ZnIn2 (space group Fm-3m, #225)
functional: PBEsol
average volume per atom: 22.9 Å^3/atom